Relaxed structures from a DFT study of O substituting for N at the Σ5 (210)[001] symmetric tilt grain boundary in rock-salt TiN

They can include metastable forms and reference structures, such as a clean host or a free molecule. Learned potentials proposed many of the starting structures, and made any amorphous part.

A periodic cell (N103OTi104), relaxed in r2SCAN with the first 24 atoms held:
208
Lattice="8.4644 0 0 0 9.4634 0 0 0 26.5286" pbc="T T T"
Ti 2.116 4.108 1.014
Ti 6.348 4.108 1.014
N 0 4.194 0.982
N 4.232 4.194 0.982
Ti 0 8.84 1.014
Ti 4.232 8.84 1.014
N 2.116 8.925 0.982
N 6.348 8.925 0.982
N 2.116 2.374 1.881
N 6.348 2.374 1.881
N 0 7.105 1.881
N 4.232 7.105 1.881
N 0 2.374 24.647
N 4.232 2.374 24.647
N 2.116 7.105 24.647
N 6.348 7.105 24.647
Ti 0 4.108 25.515
Ti 4.232 4.108 25.515
N 2.116 4.194 25.547
N 6.348 4.194 25.547
Ti 2.116 8.84 25.515
Ti 6.348 8.84 25.515
N 0 8.925 25.547
N 4.232 8.925 25.547
Ti 0 2.42 2.045
Ti 4.232 2.42 2.045
Ti 2.116 7.153 2.047
Ti 6.348 7.152 2.047
N 0 0.472 2.808
N 4.232 0.472 2.806
Ti 2.114 0.564 2.77
Ti 6.349 0.564 2.77
N 2.115 5.205 2.806
N 6.348 5.205 2.806
Ti -0.001 5.295 2.766
Ti 4.231 5.295 2.77
Ti 2.115 3.345 3.82
N 4.231 3.325 3.785
Ti 6.348 3.345 3.82
N 8.463 3.326 3.785
Ti -0.001 8.072 3.818
N 2.115 8.057 3.785
Ti 4.231 8.075 3.821
N 6.348 8.057 3.785
N 2.115 1.426 4.729
Ti 4.231 1.39 4.744
N 6.347 1.426 4.729
Ti 8.463 1.386 4.747
Ti 2.113 6.119 4.742
Ti 6.349 6.119 4.742
N 4.231 6.159 4.731
N 8.463 6.159 4.735
Ti 4.231 4.248 5.662
Ti 8.463 4.247 5.661
N 2.115 4.261 5.718
N 6.348 4.261 5.718
Ti 2.114 8.976 5.659
N 4.231 8.994 5.717
Ti 6.348 8.976 5.659
N 8.463 8.993 5.717
Ti 2.118 2.365 6.631
N 4.231 2.368 6.629
Ti 6.343 2.365 6.631
N 8.463 2.369 6.629
N 2.116 7.097 6.628
Ti 4.23 7.098 6.634
N 6.345 7.097 6.628
Ti 8.463 7.11 6.649
N 2.114 0.472 7.545
N 6.345 0.472 7.545
N 4.23 5.202 7.544
N 8.462 5.201 7.548
Ti 4.23 0.491 7.594
Ti 8.463 0.497 7.599
Ti 2.111 5.217 7.599
Ti 6.349 5.217 7.599
N 2.115 3.307 8.534
Ti 4.23 3.344 8.512
N 6.345 3.306 8.534
Ti 8.462 3.335 8.516
N 4.23 8.036 8.526
N 8.462 8.031 8.529
Ti 2.124 8.079 8.515
Ti 6.337 8.079 8.516
Ti 2.102 1.389 9.45
Ti 4.23 6.115 9.444
N 4.23 1.411 9.473
Ti 6.357 1.389 9.45
N 8.462 1.402 9.484
N 2.114 6.138 9.475
N 6.346 6.138 9.476
Ti 8.461 6.111 9.451
Ti 8.461 8.868 10.404
Ti 2.118 4.165 10.496
Ti 6.341 4.165 10.496
N 4.229 4.265 10.454
N 8.461 4.252 10.461
Ti 4.23 8.897 10.464
N 2.106 8.996 10.469
N 6.353 8.996 10.468
Ti 4.229 2.327 11.211
Ti 8.462 2.333 11.208
Ti 2.111 7.045 11.215
Ti 6.347 7.045 11.216
N 2.109 2.358 11.392
N 6.349 2.358 11.393
N 4.229 7.092 11.374
N 8.462 7.105 11.389
Ti 2.21 0.622 12.249
Ti 6.249 0.621 12.249
Ti 4.229 5.359 12.25
N 4.229 0.534 12.281
O 8.461 0.531 12.276
N 2.114 5.277 12.281
N 6.345 5.277 12.281
Ti 8.462 5.366 12.253
N 2.099 0.532 14.231
N 6.36 0.532 14.231
N 4.229 5.267 14.247
N 8.461 5.266 14.249
Ti 4.229 0.618 14.302
Ti 8.462 0.613 14.316
Ti 2.114 5.352 14.28
Ti 6.345 5.352 14.28
N 8.462 2.349 15.147
N 2.114 7.086 15.149
N 6.345 7.087 15.149
N 4.23 2.356 15.155
Ti 2.114 2.308 15.31
Ti 6.346 2.308 15.311
Ti 4.23 7.038 15.311
Ti 8.462 7.037 15.309
Ti 4.231 4.166 16.036
Ti 8.462 4.165 16.039
Ti 2.119 8.896 16.038
Ti 6.341 8.896 16.038
N 2.114 4.256 16.074
N 6.346 4.256 16.074
N 4.23 8.987 16.079
N 8.462 8.998 16.068
N 2.115 1.405 17.052
Ti 4.23 1.391 17.092
N 6.346 1.405 17.053
Ti 8.462 1.393 17.091
Ti 2.113 6.12 17.087
N 4.23 6.136 17.052
Ti 6.347 6.12 17.087
N 8.463 6.135 17.051
Ti 2.116 3.341 18.014
N 4.231 3.306 17.997
Ti 6.345 3.341 18.014
N 8.463 3.305 17.997
N 2.115 8.036 17.996
N 6.346 8.036 17.996
Ti 4.231 8.075 18.009
Ti 8.463 8.078 18.003
Ti 2.113 0.483 18.93
Ti 6.348 0.483 18.929
Ti 4.231 5.215 18.928
Ti 8.463 5.215 18.926
N 4.23 0.47 18.985
N 8.462 0.47 18.985
N 2.114 5.202 18.984
N 6.346 5.202 18.984
N 2.115 2.365 19.898
Ti 4.231 2.366 19.901
N 6.347 2.365 19.898
Ti 8.463 2.366 19.899
Ti 2.113 7.096 19.899
N 4.231 7.097 19.896
Ti 6.348 7.096 19.9
N 8.463 7.098 19.895
N -0.001 4.26 20.812
N 4.231 4.26 20.812
N 2.115 8.991 20.811
N 6.348 8.992 20.811
Ti 2.115 4.246 20.867
Ti 6.347 4.246 20.867
Ti 4.231 8.978 20.866
Ti 8.463 8.977 20.868
Ti 2.115 1.387 21.783
N 4.231 1.425 21.801
Ti 6.348 1.387 21.783
N 8.463 1.425 21.8
Ti 4.231 6.119 21.783
Ti 8.463 6.118 21.785
N 2.115 6.157 21.8
N 6.347 6.157 21.8
Ti -0.001 3.343 22.71
N 2.115 3.325 22.743
Ti 4.232 3.342 22.71
N 6.347 3.325 22.743
Ti 2.115 8.075 22.708
N 4.231 8.057 22.744
Ti 6.348 8.075 22.708
N 8.463 8.057 22.743
N 2.116 0.472 23.722
N 6.348 0.472 23.722
N 0 5.203 23.723
N 4.232 5.204 23.723
Ti 4.231 0.564 23.759
Ti 8.463 0.564 23.759
Ti 2.115 5.296 23.758
Ti 6.347 5.296 23.757
Ti 2.116 2.421 24.484
Ti 6.348 2.421 24.484
Ti 0 7.152 24.484
Ti 4.232 7.152 24.484

A periodic cell (N103OTi104), relaxed in r2SCAN with the first 24 atoms held:
208
Lattice="8.4644 0 0 0 9.4634 0 0 0 26.5286" pbc="T T T"
Ti 2.116 4.108 1.014
Ti 6.348 4.108 1.014
N 0 4.194 0.982
N 4.232 4.194 0.982
Ti 0 8.84 1.014
Ti 4.232 8.84 1.014
N 2.116 8.925 0.982
N 6.348 8.925 0.982
N 2.116 2.374 1.881
N 6.348 2.374 1.881
N 0 7.105 1.881
N 4.232 7.105 1.881
N 0 2.374 24.647
N 4.232 2.374 24.647
N 2.116 7.105 24.647
N 6.348 7.105 24.647
Ti 0 4.108 25.515
Ti 4.232 4.108 25.515
N 2.116 4.194 25.547
N 6.348 4.194 25.547
Ti 2.116 8.84 25.515
Ti 6.348 8.84 25.515
N 0 8.925 25.547
N 4.232 8.925 25.547
Ti 4.233 2.422 2.046
Ti 8.463 2.422 2.046
Ti 2.116 7.152 2.044
Ti 6.348 7.153 2.046
N 0 0.474 2.806
N 4.232 0.474 2.806
Ti 2.115 0.565 2.768
Ti 6.348 0.567 2.771
N 2.116 5.204 2.808
N 6.348 5.205 2.806
Ti 0 5.297 2.77
Ti 4.23 5.298 2.771
Ti 2.116 3.343 3.818
N 4.232 3.325 3.786
Ti 6.348 3.344 3.817
N 8.463 3.325 3.786
Ti 0 8.073 3.818
N 2.115 8.058 3.787
Ti 4.231 8.073 3.818
N 6.347 8.058 3.785
Ti 0.002 1.384 4.749
N 2.115 1.426 4.726
Ti 4.229 1.384 4.749
N 6.347 1.426 4.729
Ti 2.115 6.118 4.746
Ti 6.348 6.12 4.747
N -0.001 6.158 4.728
N 4.231 6.157 4.728
Ti 4.234 4.248 5.664
Ti 8.461 4.248 5.664
N 2.115 4.265 5.716
N 6.348 4.263 5.716
Ti 2.116 8.987 5.668
N 4.232 8.995 5.717
Ti 6.347 8.974 5.66
N 8.463 8.995 5.717
Ti 2.115 2.377 6.622
N 4.231 2.367 6.628
Ti 6.347 2.371 6.628
N 8.462 2.367 6.628
Ti 0.001 7.106 6.624
N 2.115 7.1 6.631
Ti 4.229 7.106 6.624
N 6.347 7.099 6.632
N 2.114 0.469 7.549
N 6.346 0.47 7.543
N 4.231 5.208 7.545
N 8.461 5.207 7.544
Ti 4.236 0.492 7.602
Ti 8.457 0.491 7.602
Ti 2.114 5.214 7.603
Ti 6.347 5.222 7.595
Ti 0.015 3.337 8.515
N 2.114 3.299 8.532
Ti 4.214 3.337 8.515
N 6.347 3.31 8.524
N 4.233 8.044 8.534
N 8.461 8.044 8.534
Ti 2.114 8.051 8.531
Ti 6.347 8.072 8.522
Ti 2.114 1.376 9.419
Ti 6.346 1.39 9.441
Ti 4.234 6.123 9.445
Ti 8.458 6.124 9.444
N 4.229 1.41 9.478
N 8.463 1.41 9.478
N 2.114 6.148 9.482
N 6.346 6.146 9.478
Ti 2.115 4.289 10.435
Ti 6.345 4.197 10.471
N 0.004 4.26 10.453
N 4.224 4.26 10.453
Ti 0.01 8.916 10.499
Ti 4.218 8.915 10.498
N 2.114 9.003 10.465
N 6.346 8.993 10.454
Ti 4.319 2.326 11.214
Ti 8.372 2.325 11.214
Ti 2.114 7.065 11.235
Ti 6.346 7.052 11.225
O 2.113 2.369 11.313
N 6.346 2.372 11.376
N 4.231 7.095 11.381
N 8.461 7.095 11.381
N 0.01 0.576 12.28
Ti 2.114 0.629 12.278
N 4.217 0.576 12.28
Ti 6.346 0.615 12.252
N 2.114 5.232 12.28
N 6.346 5.276 12.281
Ti 0.001 5.353 12.251
Ti 4.226 5.353 12.252
N 2.114 0.52 14.241
N 6.346 0.531 14.248
N 4.231 5.273 14.248
N 8.46 5.273 14.248
Ti 4.23 0.626 14.278
Ti 8.462 0.626 14.278
Ti 2.113 5.353 14.271
Ti 6.346 5.355 14.278
N 4.232 2.357 15.155
N 8.46 2.357 15.155
N 2.114 7.088 15.158
N 6.346 7.088 15.151
Ti 2.114 2.312 15.31
Ti 6.346 2.309 15.311
Ti 0 7.043 15.312
Ti 4.227 7.043 15.312
Ti 4.23 4.167 16.036
Ti 8.463 4.167 16.036
Ti 2.115 8.902 16.039
Ti 6.346 8.898 16.04
N 2.114 4.255 16.068
N 6.346 4.257 16.072
N 4.231 8.988 16.075
N 8.461 8.988 16.075
Ti 0 1.385 17.085
N 2.114 1.404 17.053
Ti 4.228 1.385 17.085
N 6.347 1.405 17.053
Ti 2.114 6.116 17.084
N 4.23 6.136 17.052
Ti 6.346 6.118 17.086
N 8.463 6.135 17.052
Ti 2.114 3.34 18.013
N 4.231 3.304 17.995
Ti 6.347 3.342 18.012
N 8.463 3.304 17.995
N 2.115 8.035 17.998
N 6.347 8.036 17.996
Ti 4.231 8.072 18.015
Ti 8.462 8.072 18.015
Ti 2.115 0.485 18.928
Ti 6.347 0.484 18.929
Ti 4.23 5.216 18.929
Ti 8.463 5.216 18.929
N 4.23 0.469 18.985
N 8.462 0.469 18.985
N 2.114 5.201 18.984
N 6.346 5.201 18.984
N 2.115 2.364 19.898
Ti 4.231 2.365 19.898
N 6.347 2.364 19.898
Ti 8.462 2.365 19.898
Ti 2.115 7.096 19.899
N 4.231 7.096 19.899
Ti 6.347 7.096 19.897
N 8.463 7.096 19.899
N -0.001 4.259 20.811
N 4.231 4.259 20.811
N 2.115 8.991 20.812
N 6.348 8.991 20.812
Ti 2.115 4.244 20.866
Ti 6.347 4.245 20.866
Ti -0.001 8.976 20.867
Ti 4.231 8.976 20.867
Ti 2.115 1.386 21.783
N 4.231 1.424 21.8
Ti 6.347 1.386 21.783
N 8.463 1.424 21.8
Ti 4.231 6.118 21.782
Ti 8.463 6.118 21.782
N 2.115 6.155 21.801
N 6.347 6.156 21.8
Ti -0.001 3.343 22.71
N 2.115 3.325 22.743
Ti 4.232 3.343 22.71
N 6.347 3.325 22.743
Ti 2.116 8.074 22.71
N 4.231 8.056 22.743
Ti 6.348 8.075 22.71
N 8.463 8.056 22.743
N 2.116 0.472 23.722
N 6.348 0.472 23.722
N 0 5.204 23.722
N 4.232 5.204 23.722
Ti -0.001 0.564 23.759
Ti 4.231 0.564 23.758
Ti 2.115 5.296 23.758
Ti 6.347 5.296 23.759
Ti 2.116 2.42 24.484
Ti 6.348 2.42 24.484
Ti 0 7.152 24.484
Ti 4.232 7.152 24.483

A periodic cell (N103OTi104), relaxed in r2SCAN with the first 24 atoms held:
208
Lattice="8.4644 0 0 0 9.4634 0 0 0 26.5286" pbc="T T T"
Ti 2.116 4.108 1.014
Ti 6.348 4.108 1.014
N 0 4.194 0.982
N 4.232 4.194 0.982
Ti 0 8.84 1.014
Ti 4.232 8.84 1.014
N 2.116 8.925 0.982
N 6.348 8.925 0.982
N 2.116 2.374 1.881
N 6.348 2.374 1.881
N 0 7.105 1.881
N 4.232 7.105 1.881
N 0 2.374 24.647
N 4.232 2.374 24.647
N 2.116 7.105 24.647
N 6.348 7.105 24.647
Ti 0 4.108 25.515
Ti 4.232 4.108 25.515
N 2.116 4.194 25.547
N 6.348 4.194 25.547
Ti 2.116 8.84 25.515
Ti 6.348 8.84 25.515
N 0 8.925 25.547
N 4.232 8.925 25.547
Ti 0 2.419 2.046
Ti 4.232 2.42 2.045
Ti 2.116 7.152 2.045
Ti 6.348 7.152 2.045
N 0 0.474 2.814
N 4.232 0.472 2.81
Ti 2.113 0.56 2.765
Ti 6.35 0.56 2.765
N 2.116 5.202 2.807
N 6.348 5.201 2.807
Ti -0.001 5.298 2.773
Ti 4.232 5.295 2.77
Ti 2.119 3.335 3.818
N 4.232 3.324 3.786
Ti 6.345 3.335 3.818
N 8.463 3.325 3.783
Ti -0.001 8.071 3.817
N 2.115 8.055 3.786
Ti 4.232 8.072 3.82
N 6.348 8.055 3.786
N 2.116 1.423 4.728
N 6.346 1.423 4.728
Ti 2.118 6.116 4.748
Ti 6.345 6.116 4.748
N 4.231 6.155 4.727
N 8.463 6.157 4.725
Ti -0.001 1.394 4.768
Ti 4.231 1.384 4.751
Ti 4.231 4.247 5.658
N 2.115 4.258 5.718
N 6.348 4.258 5.718
Ti 8.463 4.253 5.657
N 0 8.987 5.715
Ti 2.118 8.98 5.657
N 4.232 8.988 5.719
Ti 6.344 8.98 5.657
Ti 2.12 2.369 6.633
N 4.231 2.357 6.629
Ti 6.342 2.369 6.633
N 8.463 2.352 6.627
N 2.115 7.092 6.633
Ti 4.231 7.092 6.624
N 6.347 7.092 6.633
Ti 8.463 7.089 6.62
N 2.116 0.464 7.547
N 6.344 0.464 7.547
N 4.23 5.198 7.546
Ti 4.231 0.47 7.606
Ti 8.463 0.454 7.617
Ti 2.099 5.205 7.611
Ti 6.362 5.205 7.611
N 8.463 5.196 7.556
Ti 8.463 3.288 8.434
N 2.106 3.305 8.545
Ti 4.231 3.327 8.504
N 6.355 3.305 8.545
N 4.231 8.033 8.534
N 8.463 8.035 8.53
Ti 2.127 8.059 8.521
Ti 6.334 8.06 8.52
Ti 2.1 1.393 9.445
Ti 6.36 1.393 9.445
Ti 4.23 6.134 9.439
Ti 8.462 6.203 9.417
N 4.23 1.398 9.48
N 8.462 1.399 9.477
N 2.106 6.121 9.488
N 6.355 6.121 9.488
Ti 2.217 4.169 10.495
N 4.23 4.25 10.456
Ti 6.244 4.168 10.494
O 8.462 4.263 10.461
Ti 4.23 8.894 10.5
Ti 8.463 8.904 10.493
N 2.116 8.987 10.46
N 6.344 8.987 10.46
Ti 4.231 2.298 11.223
Ti 8.461 2.272 11.226
Ti 2.1 7.034 11.226
Ti 6.36 7.034 11.226
N 2.107 2.361 11.382
N 6.353 2.361 11.382
N 4.23 7.087 11.386
N 8.462 7.093 11.398
N 4.23 0.526 12.289
Ti 2.127 0.623 12.252
Ti 6.332 0.623 12.252
N 8.462 0.556 12.283
N 2.1 5.246 12.28
N 6.36 5.247 12.28
Ti 4.23 5.356 12.261
Ti 8.462 5.369 12.291
N 8.462 5.287 14.25
N 2.113 0.546 14.25
N 6.346 0.546 14.25
Ti 4.23 0.629 14.285
Ti 8.462 0.628 14.282
N 4.23 5.281 14.254
Ti 2.121 5.362 14.282
Ti 6.338 5.362 14.282
N 8.462 2.365 15.149
N 4.23 2.366 15.15
N 2.116 7.099 15.152
N 6.344 7.099 15.152
Ti 2.114 2.318 15.313
Ti 6.346 2.318 15.313
Ti 4.231 7.053 15.316
Ti 8.463 7.055 15.314
Ti 4.231 4.176 16.036
Ti 8.463 4.179 16.037
Ti 2.115 8.907 16.039
Ti 6.347 8.907 16.039
N 2.115 4.266 16.076
N 6.346 4.266 16.075
N 4.23 8.999 16.077
N 8.462 8.999 16.077
N 2.115 1.413 17.054
Ti 4.231 1.396 17.088
N 6.347 1.413 17.054
Ti 8.462 1.396 17.087
Ti 2.114 6.127 17.088
N 4.231 6.145 17.054
Ti 6.348 6.127 17.088
N 8.463 6.145 17.053
Ti 2.113 3.349 18.015
N 4.231 3.313 17.996
Ti 6.348 3.349 18.015
N 8.463 3.313 17.996
N 2.115 8.044 17.998
N 6.347 8.044 17.998
Ti 4.231 8.081 18.015
Ti 8.463 8.081 18.014
Ti 2.115 0.491 18.93
Ti 6.347 0.491 18.93
Ti 4.231 5.222 18.93
Ti 8.463 5.223 18.929
N 4.231 0.477 18.986
N 8.463 0.477 18.985
N 2.115 5.208 18.985
N 6.347 5.208 18.985
N 2.115 2.371 19.898
Ti 4.231 2.37 19.9
N 6.347 2.371 19.898
Ti 8.463 2.37 19.9
Ti 2.115 7.103 19.9
N 4.231 7.102 19.899
Ti 6.347 7.102 19.9
N 8.463 7.102 19.899
N -0.001 4.264 20.812
N 4.232 4.264 20.812
N 2.116 8.996 20.812
N 6.348 8.996 20.812
Ti 2.115 4.25 20.867
Ti 6.347 4.25 20.867
Ti 4.231 8.981 20.868
Ti 8.463 8.981 20.868
Ti 2.115 1.392 21.781
N 4.231 1.428 21.801
Ti 6.347 1.392 21.782
N 8.463 1.428 21.801
Ti 4.231 6.123 21.783
Ti 8.463 6.122 21.784
N 2.115 6.16 21.801
N 6.348 6.16 21.801
Ti 0 3.346 22.711
N 2.115 3.328 22.743
Ti 4.232 3.345 22.711
N 6.347 3.328 22.743
Ti 2.116 8.077 22.71
N 4.231 8.059 22.744
Ti 6.348 8.077 22.71
N 8.463 8.059 22.744
N 2.116 0.474 23.722
N 6.348 0.474 23.722
N 0 5.205 23.723
N 4.232 5.206 23.722
Ti -0.001 0.565 23.76
Ti 4.231 0.565 23.76
Ti 2.115 5.296 23.759
Ti 6.347 5.296 23.759
Ti 2.116 2.421 24.483
Ti 6.348 2.421 24.484
Ti 0 7.153 24.484
Ti 4.232 7.153 24.483

A slab (N103OTi104), relaxed in r2SCAN with the first 24 atoms held:
208
Lattice="8.4644 0 0 0 9.4634 0 0 0 37.59" pbc="T T F"
N 0.002 2.404 16.917
N 4.234 2.404 16.917
N 2.118 7.136 16.917
N 6.35 7.136 16.917
Ti 0.002 4.137 17.78
Ti 4.234 4.137 17.78
N 2.118 4.226 17.819
N 6.35 4.226 17.819
Ti 2.118 8.869 17.78
Ti 6.35 8.869 17.78
N 0.002 8.958 17.819
N 4.234 8.958 17.819
Ti 2.118 4.101 19.817
Ti 6.35 4.101 19.817
N 0.002 4.18 19.779
N 4.234 4.18 19.779
Ti 0.002 8.833 19.817
Ti 4.234 8.833 19.817
N 2.118 8.911 19.779
N 6.35 8.911 19.779
N 2.118 2.36 20.672
N 6.35 2.36 20.672
N 0.002 7.091 20.672
N 4.234 7.091 20.672
N 2.119 0.584 6.495
N 6.351 0.584 6.494
N 0.003 5.316 6.495
N 4.236 5.316 6.495
Ti 0.003 0.618 6.674
Ti 4.235 0.618 6.674
Ti 2.119 5.35 6.674
Ti 6.351 5.35 6.674
N 0.003 2.353 7.43
N 4.235 2.353 7.43
N 2.119 7.085 7.43
N 6.351 7.085 7.43
Ti 2.119 2.285 7.564
Ti 6.351 2.286 7.564
Ti 0.003 7.017 7.564
Ti 4.235 7.017 7.564
Ti 0.003 4.174 8.279
Ti 4.235 4.174 8.279
N 2.119 4.289 8.341
N 6.351 4.289 8.341
Ti 2.119 8.905 8.279
Ti 6.351 8.905 8.279
N 0.003 9.021 8.341
N 4.235 9.021 8.341
N 2.119 1.427 9.331
N 6.351 1.427 9.331
N 0.003 6.158 9.331
N 4.235 6.158 9.331
Ti 0.003 1.433 9.385
Ti 4.235 1.433 9.385
Ti 2.119 6.165 9.385
Ti 6.351 6.165 9.385
Ti 2.119 3.395 10.249
Ti 6.351 3.395 10.249
Ti 0.003 8.127 10.248
Ti 4.235 8.127 10.248
N 0.002 3.34 10.267
N 4.235 3.34 10.268
N 2.119 8.072 10.268
N 6.351 8.072 10.268
Ti 2.118 0.504 11.206
Ti 6.35 0.504 11.206
Ti 0.002 5.236 11.206
Ti 4.234 5.236 11.206
N 0.002 0.5 11.26
N 4.234 0.5 11.26
N 2.118 5.232 11.26
N 6.351 5.232 11.26
Ti 0.002 2.393 12.173
N 2.118 2.396 12.162
Ti 4.235 2.393 12.173
N 6.351 2.396 12.162
N 0.002 7.128 12.162
Ti 2.118 7.124 12.173
N 4.234 7.128 12.162
Ti 6.351 7.124 12.173
N 0.002 4.29 13.082
Ti 2.118 4.28 13.138
N 4.234 4.29 13.082
Ti 6.351 4.28 13.138
Ti 0.002 9.012 13.138
N 2.118 9.022 13.082
Ti 4.234 9.012 13.138
N 6.351 9.022 13.082
Ti 2.118 1.412 14.069
Ti 6.35 1.412 14.069
N 0.002 1.458 14.07
N 4.234 1.458 14.07
Ti 0.002 6.143 14.069
Ti 4.234 6.143 14.069
N 2.118 6.189 14.07
N 6.35 6.189 14.07
Ti 0.002 3.374 14.971
N 2.118 3.354 15.014
Ti 4.234 3.374 14.971
N 6.35 3.354 15.014
N 0.002 8.086 15.014
Ti 2.118 8.105 14.971
N 4.234 8.086 15.014
Ti 6.35 8.105 14.971
N 2.118 0.5 15.995
N 6.35 0.5 15.995
Ti 0.002 0.594 16.032
Ti 4.234 0.594 16.032
N 0.002 5.232 15.995
N 4.234 5.232 15.995
Ti 2.118 5.326 16.032
Ti 6.35 5.326 16.032
Ti 2.118 2.451 16.755
Ti 6.35 2.451 16.755
Ti 0.002 7.183 16.755
Ti 4.234 7.183 16.755
Ti 0.002 2.411 20.837
Ti 4.234 2.41 20.836
Ti 2.117 7.143 20.838
Ti 6.35 7.143 20.838
N 0.002 0.456 21.599
N 4.234 0.456 21.598
Ti 2.118 0.554 21.564
Ti 6.351 0.554 21.564
N 2.118 5.188 21.597
N 6.35 5.188 21.597
Ti 0.002 5.286 21.562
Ti 4.234 5.286 21.564
N 0.002 3.311 22.579
Ti 2.117 3.328 22.623
N 4.234 3.311 22.578
Ti 6.351 3.328 22.623
N 2.118 8.042 22.579
N 6.351 8.042 22.579
Ti 0.002 8.058 22.621
Ti 4.234 8.06 22.623
Ti 0.002 1.366 23.526
N 2.118 1.414 23.524
Ti 4.234 1.369 23.522
N 6.35 1.414 23.524
N 0.002 6.146 23.529
Ti 2.116 6.099 23.523
N 4.234 6.146 23.524
Ti 6.353 6.099 23.523
Ti 0.003 4.234 24.453
N 2.118 4.247 24.511
Ti 4.235 4.237 24.454
N 6.351 4.247 24.511
N 0.003 8.979 24.511
Ti 2.117 8.967 24.452
N 4.235 8.979 24.51
Ti 6.353 8.967 24.451
Ti 2.122 2.348 25.419
Ti 6.348 2.348 25.419
N 0.003 2.353 25.431
N 4.235 2.353 25.429
Ti 0.003 7.089 25.431
N 2.12 7.083 25.43
Ti 4.235 7.078 25.417
N 6.35 7.083 25.43
N 2.119 0.456 26.334
N 6.352 0.456 26.334
N 0.003 5.184 26.339
N 4.235 5.185 26.333
Ti 0.003 0.466 26.39
Ti 4.235 0.46 26.384
Ti 2.116 5.188 26.389
Ti 6.354 5.188 26.389
Ti 0.003 3.34 27.346
N 2.119 3.294 27.326
Ti 4.235 3.348 27.34
N 6.351 3.294 27.326
N 0.003 8.021 27.323
N 4.235 8.021 27.314
Ti 2.127 8.08 27.344
Ti 6.343 8.08 27.344
Ti 2.115 1.391 28.214
Ti 6.356 1.391 28.214
Ti 0.003 6.123 28.216
Ti 4.235 6.119 28.206
N 0.004 1.38 28.272
N 4.236 1.385 28.253
N 2.119 6.112 28.262
N 6.353 6.112 28.262
Ti 0.004 8.843 29.247
Ti 2.121 4.121 29.319
Ti 6.35 4.121 29.319
N 0.004 4.236 29.255
N 4.236 4.248 29.25
Ti 4.236 8.858 29.274
N 2.119 8.974 29.252
N 6.352 8.975 29.252
Ti 0.003 2.248 30.024
Ti 4.236 2.256 30.015
Ti 2.117 6.972 30.031
Ti 6.354 6.972 30.03
N 2.116 2.307 30.185
N 6.355 2.307 30.185
N 4.236 7.043 30.159
N 0.003 7.062 30.186
Ti 2.216 0.558 30.917
Ti 6.257 0.558 30.917
Ti 0.004 5.31 30.92
Ti 4.236 5.309 30.918
O 0.004 0.534 31.094
N 4.237 0.527 31.113
N 2.123 5.272 31.099
N 6.349 5.272 31.1
